Simulation summary

Crystal & Case & Theory & Remark & Result \\
\hline
a Si dangling bond (backed by three Si) near the interface of HfSiO4 on Si(001) & 0.6 Å into the Si from interface 1, the upper (001) face of Si against HfSiO4, total charge 0, reaction: Si-H + HCl → Si-Cl + H2 & r²SCAN+rVV10 & one path at one site in one model; not checked against measurements & forward barrier 0.41 eV; reverse barrier 1.18 eV; reaction energy (final less initial state) -0.77 eV \\
DB_Si (back-bonded to 1 Ge + 1 O + 1 Si) in the near-interface region of SiO2/Si0.5Ge0.5(001) with Si0.5Ge0.5 strained in plane to Si & 0.7 Å into the Si0.5Ge0.5 from interface 2, total charge -1, reaction: Si-H + H in a bond of the channel → bare Si + H2 & HISS & one path at one site in one model; the bonds that change differ from those named; the same calculation in HSE06 missed its lab check & forward barrier 1.38 eV \\